Formula, Symmetry, Functional, Shear modulus [GPa], Young's modulus [GPa], experimental value
triclinic C2H6B2F2, #2, r2SCAN+D4, 4, 11, -
NbBe2C2, P-3m1, GGA-PBEsol, 228, 528, -
tetragonal B2 C1 Pt2 Sr1, #139, r2SCAN meta-GGA, 77, 202, -
monoclinic Li1 N6 Ta1 Zr3, #5, r2SCAN meta-GGA, 73, 194, -
Cs2HgZn2SnTe6, C2/c, r2SCAN+rVV10, 8, 22, -
tetragonal O6 Sb1 Sc1 Sn1, #102, r2SCAN meta-GGA, 101, 259, -
monoclinic Au1 Cu1 Te4 W1, #11, r2SCAN meta-GGA, 11, 28, -
Ba2In4AsP3, P3m1, r2SCAN+rVV10, 34, 83, -
orthorhombic MnB4 (manganese tetraboride), #71, r2SCAN meta-GGA, 257, 593, -
monoclinic Ga4 O8 Ti1, #12, r2SCAN meta-GGA, 79, 206, -
tetragonal Al3 Re4, #129, r2SCAN meta-GGA, 154, 383, -
tetragonal Al2 As3 Ga1, #119, r2SCAN+rVV10, 46, 114, -
trigonal Al1 N2 Sc1, #156, r2SCAN meta-GGA, 105, 266, -
trigonal Co1 Fe2, #164, r2SCAN meta-GGA, 114, 287, -
GeOs2SiS4, P1, r2SCAN meta-GGA, 97, 234, -
hexagonal Ga1 Ni1 Ta1, #194, r2SCAN meta-GGA, 78, 207, -
Zn2PN3, Cmc21, r2SCAN+rVV10, 104, 266, -
triclinic S48 Sb17 Sc15, #1, r2SCAN meta-GGA, 29, 73, -
tetragonal Al1 Au1 Ge1 Se4, #82, r2SCAN meta-GGA, 20, 53, -
orthorhombic Co3B (tricobalt boride), #63, r2SCAN meta-GGA, 108, 282, Co3B (amorphous): Young's modulus = 176.5 GPa (293 K)
orthorhombic B2 Se4 Zn1, #50, r2SCAN+rVV10, 12, 31, -
triclinic F2 O7 Te2 V2, #2, r2SCAN+U+rVV10, 38, 91, -
Sr2TiTaO6, Fm-3m, r2SCAN meta-GGA, 108, 273, -
orthorhombic Cd1 Cs1 Dy1 Se3, #63, r2SCAN+rVV10, 18, 45, -
tetragonal Ag1 In1 Se4 Zn2, #82, r2SCAN+rVV10, 20, 55, -
CuMg3O4, I4/mmm, r2SCAN+U+rVV10, 110, 273, -
NaNbO3, Pc, r2SCAN meta-GGA, 50, 131, -
Ti4V2O13, C2/c, r2SCAN+rVV10, 96, 244, -
orthorhombic As1 Bi1 Ga1 K1 Sb2, #62, r2SCAN+rVV10, 21, 50, -
Li2Au, Fm-3m, GGA-PBEsol, 4, 12, -
rhombohedral Ca1 Cl6 Ti1, #148, r2SCAN+U+rVV10, 16, 39, -
cubic Bi2 Ta3 Te5, #217, r2SCAN+rVV10, 69, 169, -